DFT results

crystal, space group, method, result
VOF2, Cc, r2SCAN+U, electron density of states mass 7.8 m_e; effective density of conduction states at 300 K 5.5e+20 per cm³; distance to the next conduction band of its spin 0.00 eV; distance to the conduction bottom of the other spin 0.33 eV; hole mass 9.4 m_e; hole density of states mass 10 m_e
Tl3AgMg2F9, C2/m, r2SCAN, electron density of states mass 9.0 m_e; effective density of conduction states at 300 K 6.7e+20 per cm³; distance to the next conduction band of its spin 3.92 eV; hole mass 2.0 m_e; hole density of states mass 3.7 m_e; effective density of valence states at 300 K 1.8e+20 per cm³
RbAgZnSe2, Cmme, r2SCAN+rVV10, electron density of states mass 0.28 m_e; effective density of conduction states at 300 K 3.6e+18 per cm³; distance to the next conduction band 0.78 eV; hole mass 0.72 m_e; hole density of states mass 1.0 m_e; effective density of valence states at 300 K 2.6e+19 per cm³
K3TcO5, P3_121, r2SCAN, electron density of states mass 8.5 m_e; effective density of conduction states at 300 K 6.2e+20 per cm³; distance to the next conduction band 0.03 eV; hole mass 29 m_e; hole density of states mass 21 m_e; effective density of valence states at 300 K 2.4e+21 per cm³
Li2Ba2UN4, C2/m, r2SCAN, electron density of states mass 4.4 m_e; effective density of conduction states at 300 K 2.3e+20 per cm³; distance to the next conduction band 0.01 eV; hole mass 1.4 m_e; hole density of states mass 1.9 m_e; effective density of valence states at 300 K 6.8e+19 per cm³
K2YBiTe4, P2/m, r2SCAN+rVV10, electron density of states mass 0.48 m_e; effective density of conduction states at 300 K 8.4e+18 per cm³; distance to the next conduction band 0.40 eV; hole mass 0.92 m_e; hole density of states mass 1.8 m_e; effective density of valence states at 300 K 6.2e+19 per cm³
NaFeGaH6, P312, r2SCAN, electron density of states mass 1.7 m_e; effective density of conduction states at 300 K 5.4e+19 per cm³; distance to the next conduction band 1.28 eV; hole mass 25 m_e; hole density of states mass 29 m_e; effective density of valence states at 300 K 3.8e+21 per cm³
CaV2O4, P1, r2SCAN+U, electron density of states mass 14 m_e; effective density of conduction states at 300 K 1.3e+21 per cm³; distance to the next conduction band of its spin 0.01 eV; hole mass 8.3 m_e; hole density of states mass 6.0 m_e; effective density of valence states at 300 K 3.7e+20 per cm³
K3Tl(SO4)2, P-3m1, r2SCAN, electron density of states mass 3.0 m_e; effective density of conduction states at 300 K 1.3e+20 per cm³; distance to the next conduction band 0.74 eV; hole mass 3.1 m_e; hole density of states mass 4.1 m_e; effective density of valence states at 300 K 2.1e+20 per cm³
SrHf(AsO4)2, P-3, r2SCAN, electron density of states mass 0.56 m_e; effective density of conduction states at 300 K 1.1e+19 per cm³; distance to the next conduction band 0.39 eV; hole mass 4.3 m_e; hole density of states mass 5.2 m_e; effective density of valence states at 300 K 3e+20 per cm³
Ba2UO2N2, I4/mmm, r2SCAN, electron density of states mass 46 m_e; effective density of conduction states at 300 K 7.8e+21 per cm³; distance to the next conduction band 0.22 eV; hole mass 0.49 m_e; hole density of states mass 1.6 m_e; effective density of valence states at 300 K 5e+19 per cm³
C8H6Mn2O6S3, P2_1/m, r2SCAN+rVV10, electron density of states mass 6.4 m_e; effective density of conduction states at 300 K 4.1e+20 per cm³; distance to the next conduction band 0.44 eV; hole density of states mass 20 m_e; effective density of valence states at 300 K 2.3e+21 per cm³; distance to the next valence band 0.00 eV